Computed values

[DFT (LDA)] Fe5Ni3 in Im-3m: net magnetic moment μ = 1.9 μB/atom [lab value: Fe0.625Ni0.375 (alloy): saturation moment per atom = 1.914 μB (2 K, mean moment, mainly fcc)]
[rSCAN] CdFePBr, 2D slab (remark: not the ground state): net magnetic moment μ = 0.8 μB/atom